Calculated properties

Crystal  Symmetry  Case  Method  Remark  Result
CaAuCuGe2  I-4m2  -  PET-OMat-S (machine-learned potential)  -  single-crystal elastic constant C44 24.11 GPa; VRH Poisson's ratio 0.358; aggregate compressional wave velocity VP 3.672 km s⁻¹; transverse acoustic velocity vT in polycrystalline form 1.725 km s⁻¹; elastic Debye temperature θD 214.9 K
CsNaCdTe2  I-4m2  -  DFT-LDA  -  lowest zone-center optical phonon frequency (negative if imaginary) 52.90 1/cm
K2Ca2SbBi  P4mm  -  rev-vdW-DF2  -  mean atomic volume 39.8 A^3/atom
zincblende CoN  -  -3% uniaxial deformation along [110]  PET-OMAD-S (machine-learned potential)  -  lowest zone-center optical phonon frequency (negative if imaginary) 616.5 1/cm
CsSrH2F  P4/mmm  at p = 1 GPa  hybrid DFT (HSE06)  -  lowest zone-center optical phonon frequency (negative if imaginary) 48.02 1/cm
In6NP4As  R3  (0001) in-plane biaxial strain of -2%  SevenNet-l3i5+D3(BJ) (machine-learned potential)  -  mean atomic volume 23.1 A^3/atom
Cd2Pb2SnS5  R3m  -  DFT (r2SCAN)  -  compression modulus 67 GPa
InGa2Al2N5  I-4m2  -  hybrid DFT (HSE06)  -  computed band-gap energy 2.67 eV
PbMnF6  R-3  cell parameters taken from PbReF6  DFT (r2SCAN)  doubtful: it relaxed to a cell whose proportions differ from the given one's by over 8%  maximum spin magnetic moment on a single atom 2.592 Bohr magnetons
Ti3GaC  Pm-3m  -  DFT (r2SCAN)  -  compression modulus 163 GPa
SrPb3S4  R-3m  -  DFT (PBEsol)  doubtful  mean electronic dielectric constant ε∞ 10.87; long-wavelength index of refraction (isotropic average) 3.297
Hf2GeN  P63/mmc  -  SevenNet-l3i5 (machine-learned potential)  -  mean atomic volume 15.2 A^3/atom